Simulation summary

Fe1 Si1 U1 [Pnma], Zr_U defect, 12.5% Zr by rVV10 → electronic DOS in a window of about ±0.4 eV centered on the Fermi energy 1.357 states/eV per atom, spin polarization near the Fermi level 9.30 %, total spin moment per cell 3.31 Bohr magnetons, maximum local spin moment 0.561 Bohr magnetons
Co1 In8 Y2 [Cmmm], Hf_Y defect, 1 in 6 by AM05 → electronic DOS in a window of about ±0.4 eV centered on the Fermi energy 0.422 states/eV per atom
Ga7 Pd1 Y2 [P-4m2] by DFT (r2SCAN) → electronic DOS in a window of about ±0.4 eV centered on the Fermi energy 0.278 states/eV per atom
Al6 Pt1 Si4 Tb2 [R-3m] by DFT (PBEsol) → electronic DOS in a window of about ±0.4 eV centered on the Fermi energy 1.140 states/eV per atom, spin polarization near the Fermi level -76.88 %, maximum local spin moment 5.812 Bohr magnetons
MnTi3C2As2 [P3m1], neutral Mn-on-As antisite (next to 6 Ti), 32-atom cell by hybrid DFT (HSE06) → electronic DOS in a window of about ±0.4 eV centered on the Fermi energy 0.292 states/eV per atom, spin polarization near the Fermi level -8.30 %, total spin moment per cell 12.79 Bohr magnetons, maximum local spin moment 4.244 Bohr magnetons
Ag1 Al6 Cu2 Ni1 [Cm] by DFT (r2SCAN) → electronic DOS in a window of about ±0.4 eV centered on the Fermi energy 0.231 states/eV per atom
L12 trinickel aluminide, Rh_Al defect, 1 in 8 by DFT-LDA → electronic DOS in a window of about ±0.4 eV centered on the Fermi energy 1.140 states/eV per atom, spin polarization near the Fermi level -11.73 %, total spin moment per cell 4.167 Bohr magnetons, maximum local spin moment 0.334 Bohr magnetons
Bi1 N2 Sn1 Ti4 [P-6m2] by DFT (r2SCAN) → electronic DOS in a window of about ±0.4 eV centered on the Fermi energy 0.568 states/eV per atom
Pt2 Si2 Ti1 Zr1 [Pmc21] by hybrid DFT (HSE06) (remark: doubtful: the average over energy may be far from the value at the Fermi level itself, and can even change the other way) → electronic DOS in a window of about ±0.4 eV centered on the Fermi energy 0.179 states/eV per atom
Ca2 Co1 N2 Ni1 [Pmmm], Os_Co defect, 1 in 4 by DFT (r2SCAN) (remark: doubtful: the cells may be in different spin or electronic states, so their differences needn't come from the stated change) → electronic DOS in a window of about ±0.4 eV centered on the Fermi energy 0.385 states/eV per atom
Mo2 N4 Ta1 W1 [C2] by DFT (r2SCAN) → electronic DOS in a window of about ±0.4 eV centered on the Fermi energy 0.503 states/eV per atom
Ta3Nb4CN6 [I4mm], Sb substituting for Nb (site 3 of 4), 25% Sb by DFT-LDA → electronic DOS in a window of about ±0.4 eV centered on the Fermi energy 0.458 states/eV per atom
Al7 Cu1 Pt4 [R3m] by hybrid DFT (HSE06) → electronic DOS in a window of about ±0.4 eV centered on the Fermi energy 0.327 states/eV per atom
Al1 Ba2 [I4/mmm], Zn_Al defect, 1 in 9 by SOGGA11 (remark: doubtful: it relaxed to a cell whose proportions differ from the given one's by over 8%) → electronic DOS in a window of about ±0.4 eV centered on the Fermi energy 0.999 states/eV per atom
Ge3 Sn2 [C2/m], Sb_Ge defect (site 2 of 3), 1 in 18 by hybrid DFT (HSE06) → electronic DOS in a window of about ±0.4 eV centered on the Fermi energy 0.153 states/eV per atom
F1 Mo3 N17 Sc15 [P1] by DFT (r2SCAN) → electronic DOS in a window of about ±0.4 eV centered on the Fermi energy 0.325 states/eV per atom
Ag2 Mo1 Pd9 [P4/mmm], Cu_Pd defect (site 1 of 4), 1 in 18 by DFT (r2SCAN) → electronic DOS in a window of about ±0.4 eV centered on the Fermi energy 0.890 states/eV per atom
Al5 In3 N6 P2 [P3m1], Ge_Al defect (site 2 of 5), 1 in 15 by HISS → electronic DOS in a window of about ±0.4 eV centered on the Fermi energy 0.051 states/eV per atom
Co5 Fe9 Mn2 [P4/mmm], Au_Co defect (site 3 of 3), 1 in 10 by DFT (PBEsol) → electronic DOS in a window of about ±0.4 eV centered on the Fermi energy 0.957 states/eV per atom, spin polarization near the Fermi level -1.68 %, total spin moment per cell 66.48 Bohr magnetons, maximum local spin moment 2.604 Bohr magnetons
RuAgO3 [Pmmm], neutral Ru vacancy, 30-atom cell by DFT (PBEsol) → electronic DOS in a window of about ±0.4 eV centered on the Fermi energy 0.526 states/eV per atom
calcium iridate (CaIrO3) [P6322] by HSEsol → electronic DOS in a window of about ±0.4 eV centered on the Fermi energy 0.351 states/eV per atom
C1 Ge4 Si1 [I-4m2], Ga_Ge defect (next to 2 C and 2 Ge), 1 in 20 by hybrid DFT (HSE06) → electronic DOS in a window of about ±0.4 eV centered on the Fermi energy 0.104 states/eV per atom
Cu1 Ga2 Sc2 [P4/mbm], neutral Sc_Ga defect, 30-atom cell by HSEsol → electronic DOS in a window of about ±0.4 eV centered on the Fermi energy 0.452 states/eV per atom
Sb1 Sn1 Te3 [P21/m], P_Sb defect, 1 in 8 by DFT-LDA → electronic DOS in a window of about ±0.4 eV centered on the Fermi energy 0.419 states/eV per atom
TiMoSe2Te2 [P3m1], I substituting for Te (next to 3 Mo), 25% I by SCAN → electronic DOS in a window of about ±0.4 eV centered on the Fermi energy 0.595 states/eV per atom
Au3 Bi1 In2 [Cmcm] by GAM → electronic DOS in a window of about ±0.4 eV centered on the Fermi energy 0.377 states/eV per atom
In5 Zn2 Zr4 [P2/m], neutral Vac_Zr defect (13-fold site), 33-atom cell by DFT-LDA → electronic DOS in a window of about ±0.4 eV centered on the Fermi energy 0.561 states/eV per atom
Hf1 P1 Te1 [C2/m] by hybrid DFT (HSE06) → electronic DOS in a window of about ±0.4 eV centered on the Fermi energy 0.108 states/eV per atom
Al1 Cu1 Ir1 Ti1 [F-43m], neutral Ti_Al defect, 32-atom cell by DFT (r2SCAN) → electronic DOS in a window of about ±0.4 eV centered on the Fermi energy 0.599 states/eV per atom
Hf2Ta3VC6 [C2/m] by HSE12 → electronic DOS in a window of about ±0.4 eV centered on the Fermi energy 0.207 states/eV per atom
Al5 As1 N4 [Cm], Sn_Al defect (next to 4 N), 1 in 15 by SOGGA → electronic DOS in a window of about ±0.4 eV centered on the Fermi energy 0.101 states/eV per atom
AgAl [R-3m] by DFT (r2SCAN) → electronic DOS in a window of about ±0.4 eV centered on the Fermi energy 0.256 states/eV per atom